Computed values

## baddeleyite-type HfO2, La_Hf–W_Hf pair, charge -1, spin 1, about C1 symmetry, nucleus: Hf with 7 O at 2.05 to 2.26 Å, 3.4 Å from the atom with the most spin
PBEsol on HSE06 geometries results
remark: hardly checked against measurements for such a metal; the isotropic part lacks core polarization
isotropic ¹⁷⁷Hf hyperfine coupling a: 8.54 MHz
axial ¹⁷⁷Hf hyperfine coupling b (A∥ = a + 2b): -0.24 MHz